First-principles data

- CuLi3Na2O4 (space group C2/m): r²SCAN mean Bader basin volume (Na) 8.7 Å³, mean Bader basin volume (Li) 3.2 Å³, mean Bader basin volume (Cu) 13.9 Å³, mean Bader basin volume (O) 17.1 Å³
- CsCo2ScCl8 (space group C2/m): r2SCAN+U+rVV10 formation energy -1.68 eV per atom